{"compound": "CuAl2Se3Br", "space_group": "Cm", "method": "LDA+U", "electron band mass [m_e]": 0.18}